We ran PBEsol on HSE06 geometries on a palladium-for-silicon substitution (Pd_{Si}) in 4H-SiC [P63mc] (4H polytype, charge -2, spin 1, on the hexagonal site of Si, about C3v symmetry, nucleus: C with 3 Si at 1.80 Å and 1 Pd at 2.14 Å, 2.14 Å from the atom with the most spin) (remark: the ground state is unsure) and found that its isotropic ¹³C hyperfine coupling a is -2.91 MHz, its axial ¹³C hyperfine coupling b (A∥ = a + 2b) is -0.33 MHz and its net spin on the atom (in its Voronoi cell) is 0.036 electrons.